Computed values

Formula	System	Functional	Remark	C_Q (e²qQ/h) of ¹⁷O [MHz]
InGaZnO4 quenched into the amorphous state at 3 K ps⁻¹	O atom (bonded to 1 In, 2 Ga and 1 Zn at 1.83 to 2.27 Å), quenched structure 1, no defects	LAK on r2SCAN geometries	such values missed their lab check; a learned potential made the glass	-2.56